1. O segregant at the Ti-terminated Al(111)/TiN(111) coincidence interface, 0.90 nm² of interface per solute atom, surface cell ratio 13:12, relative rotation 16.1°, residual TiN strain -1.7% / -1.7%: DFT (r2SCAN) (remark: not checked against measurements; an idealized interface, with no sites tried inside the TiN; the fracture surfaces are metastable; the conductor would break within itself first) interstitial-solute segregation energy to the Al fracture surface from bulk aluminum (negative for favorable segregation) -1.00 eV
2. aqueous [Ca(SO4)(H2O)5], distorted pentagonal bipyramidal, singlet, ligand bound by 2 sulfuryl O; ligand, in any protonation state: sulfate: B3LYP-D4/C-PCM with no outer waters shortest bond length from Ca to the ligand's sulfuryl O 2.428 Å, longest bond length from Ca to the ligand's sulfuryl O 2.449 Å, minimum Ca–O(H2O) bond distance 2.394 Å, Ca–H2O bond length (max) 2.436 Å
3. InGaZnO4 (amorphous, low density, 4.75 g/cm³), O atom (bonded to 2 In and 1 Zn; 3.74 Å from the defect) at an O vacancy holding one H (charge -1; as H on metal; the missing O was bonded to 1 Ga and 3 Zn; nearest metals Ga at 1.7 Å, Zn at 1.8 Å, Zn at 2.1 Å, Ga at 3.7 Å and In at 3.7 Å): DFT (r2SCAN) (remark: such values missed their lab check; a learned potential made the glass; it may ionize in a larger cell; metals trap two of the electrons, and in HSE06 such forms are almost never as stable as charge +1) NQCC C_Q for ¹⁷O 5.26 MHz, EFG tensor asymmetry 0.73
4. CrB-type VB (Cmcm), r2SCAN structure, axes c < a < b: HSE06 + Boltzmann transport with a constant mean free path (remark: the same calculation in r2SCAN missed its lab check) ordinary Hall coefficient for B ∥ a and ωcτ ≪ 1 at 295 K (RH < 0 for electrons) -7.04 ×10⁻¹⁰ m³/C, ordinary Hall effect (OHE) coefficient in a weak b-axis magnetic field at 295 K (negative for electrons) -3.92 ×10⁻¹⁰ m³/C, weak-field ordinary Hall constant at 295 K for a c-axis field (positive if hole-like) -10.9 ×10⁻¹⁰ m³/C, direction-averaged ordinary low-field Hall coefficient RH at 295 K (negative for electrons) -7.27 ×10⁻¹⁰ m³/C